We ran r2SCAN on a neutral Al vacancy (next to 5 Al, 8 Cu and 1 Ti) in TiCu7Al5 (C2) (26-atom cell) and found that its density of states within about 0.4 eV of the Fermi level is 0.417 states/eV per atom.

When orthorhombic TaNiP (Pnma, no. 62) is calculated with r2SCAN+rVV10, the volume is 13 Å³/atom.

When the point defect Sn_Sb (next to 4 Ga) in tetragonal InGa₄As₂Sb₃ (I-4m2, no. 119) (site fraction 1/15) is calculated with r2SCAN+D3(BJ), the calculated gap between filled and empty levels is 0.000 eV.

When the point defect V_O[0] (site 3 of 5) in monoclinic NaBaScSi₂O₇ (P2₁/m, no. 11) (cell size N_atoms = 24) is calculated with r2SCAN+rVV10, the calculated widest gap near the Fermi level is 3.149 eV and the calculated gap between filled and empty levels is 3.149 eV.

When tetragonal NiCo₂Se₄ (I4₁/amd, no. 141) is calculated with r2SCAN, the density of states within about 0.4 eV of the Fermi level is 0.524 states/eV per atom.

We ran r2SCAN-L on the point defect Ta_Hf in trigonal Hf₃AuCu₂Zn₃ (P31m, no. 157) (site fraction 1/9) and found that its density of states within about 0.4 eV of the Fermi level is 0.560 states/eV per atom.

We ran HSE06+D3(BJ) on Pt5SSe4Te5 (P3m1) and found that its density of states within about 0.4 eV of the Fermi level is 0.283 states/eV per atom.

When a neutral P vacancy (site 5 of 8) in In3Ga3Al2P8 (Pm) (32-atom cell) is calculated with r2SCAN (remark: doubtful: the moment doesn't fit the electron count, so bands are partly filled on this k-mesh), the net spin moment of the cell is 0.889 μB and the largest spin moment on one atom is 0.083 μB.

We ran r2SCAN on the point defect Fe_Cr (site 1 of 2) in rhombohedral HfNb₂Cr₂N₅ (R3m, no. 160) (site fraction 1/8) and found that its largest spin moment on one atom is 3.366 μB.

When the tetragonal Rh₃CuGa₄(1 0 0) surface (I4/mmm, no. 139) (film thickness 6.0 Å) is calculated with PBEsol, the mean distance to the nearest neighbour is 2.549 Å, the distance between the film's outermost nuclei is 4.236 Å and the shortest distance between two atoms is 2.499 Å.

We ran r2SCAN+D4 on tetragonal LaAgOSe (P4/nmm, no. 129) and found that its formation energy is -2.2 eV/atom.

We ran r2SCAN on tetragonal Zr₂Pd₂InBi (I-42d, no. 122) (remark: doubtful) and found that its electron effective mass is 0.57 m_e.

We ran r2SCAN on Br substituting for Si in Ca3SiO (Imma) (1 in 6) and found that its substitution energy is 1.1 eV.

We ran LDA on LaFe2Si (R3m) (remark: doubtful: it includes the strain energy of another functional's geometry) and found that its formation energy is -0.3 eV/atom.

We ran PBEsol on the point defect Ge_Sb in tetragonal Y₂Sc₂CSb₂ (I4/mmm, no. 139) (site fraction 1/10) and found that its density of states within about 0.4 eV of the Fermi level is 0.693 states/eV per atom.

When the tetragonal BaMgBiH(1 0 0) surface (P4/nmm, no. 129) (film thickness 7.1 Å) is calculated with r2SCAN, the electron affinity is 2.6 eV.